Simulation summary

When Cu2Au2TiO4 (P2/m) is calculated with r2SCAN+U (remark: the magnetic order is undecided), the net spin moment is 0.00 μ_B/atom. We ran r2SCAN on GeTa<sub>5</sub> (P2/m, No. 10) and found that its mean atomic volume is 17.6 Å3/atom.